Computed values

ScBN₂ (space group P3m1), on the lattice of AlBN2 | GW (G₀W₀@PBEsol) | calculated minimum direct band gap: 3.204 eV
lithium aluminium oxide (LiAlO₂) (space group R3m), at 4.5 GPa | PBE | calculated minimum direct band gap: 5.670 eV
NaCl-type baria | LDA | calculated minimum direct band gap: 1.732 eV; vs experiment: smallest direct gap 3.98 eV (NaCl type, single crystal, 2 K, direct gap at X point)
corundum-type diindium trioxide (space group R3̄c), +1% biaxial strain in the (0001) plane | r2SCAN | calculated minimum direct band gap: 1.529 eV; vs experiment: unstrained In2O3 (bixbyite, Ia-3): band gap 2.93 eV